Computed values

## YAlPAs (space group R3m)
MACE-MPA-0+D3(BJ) (machine-learned potential) results
atomic volume: 26.3 Å^3/atom

## Hf2GeAs3 (space group P-4m2)
PBEsol results
atomic volume: 18.1 Å^3/atom